First-principles data

compound	case	method	remark	result
gaseous PtHMe(cod)	cod: 1,5-cyclooctadiene	PBE0-D3(BJ)	-	coordination bond length Pt-H, central atom to ligand 1.582 Å; shortest Pt-C distance, centre to ligand 2.051 Å; longest Pt–C coordination distance at the Pt center 2.251 Å; q_IAO of the central Pt 0.64 e; net atomic charge of the central platinum atom by Bader partitioning 0.31 e
non-crystalline InGaZnO₄	O atom (bonded to 1 In, 1 Ga and 2 Zn; 3.04 Å from the defect) at an O vacancy holding one H (charge +1; as H on metal; the missing O was bonded to 2 Ga and 1 Zn; nearest metals Ga at 1.9 Å, Zn at 2.4 Å, Ga at 2.9 Å, Ga at 3.0 Å and In at 3.5 Å)	LAK on r²SCAN geometries	such values missed their lab check; a learned potential made the glass	¹⁷O quadrupole coupling constant (C_Q) 2.11 MHz
gaseous WH2Cl2	name: dichlorodihydridotungsten	binary-encounter-Bethe (BEB) theory on Hartree-Fock orbitals with an ωB97M-V threshold	not checked against measurements; Hartree-Fock's electronic state may differ from DFT's	total electron impact ionisation cross-section at 70 eV 11.4 Å²; total electron impact ionisation cross-section at 100 eV 11.0 Å²; total electron impact ionisation cross-section at 200 eV 8.59 Å²; total electron impact ionisation cross-section at 500 eV 4.98 Å²; total electron impact ionisation cross-section at 1000 eV 3.01 Å²
silicon	Zn_Si-Ge_Si, charge +1, spin 3/2, about C3v symmetry, nucleus: Si with 4 Si at 2.36 Å, 5.95 Å from the atom with the most spin, mean of 6 alike	r²SCAN on HSE06 geometries	the ground state is unsure; probably depends on the cell's size; sensitive to the k-mesh; the isotropic part lacks core polarization	Si-29 contact hyperfine constant -3.70 MHz; anisotropic ²⁹Si hyperfine constant b (A∥ = a + 2b) -1.42 MHz